Calculations on Li₂Ba₅W₂TeO₁₅ (space group P6₃mc) with r²SCAN+U yield a net moment of 0.00 μB/atom.
With r²SCAN+rVV10, we obtain for the gallium titanium sulfide Ga₂TiS₅ (space group Cmcm) a net moment of 0.00 μB/atom.